Simulation summary

| Compound | Space group | Case | Functional | Heat of formation [eV atom⁻¹] |
|---|---|---|---|---|
| HfAl3Si | Pbcm | - | r2SCAN | -0.30 |
| MgNi5As4 | P4_1 | - | r²SCAN+rVV10 | -0.26 |
| Ta2Ir5Si | P4/mbm | without spin polarization | r2SCAN | -0.65 |
| MoPNSe3 | Amm2 | - | r²SCAN+rVV10 | -0.40 |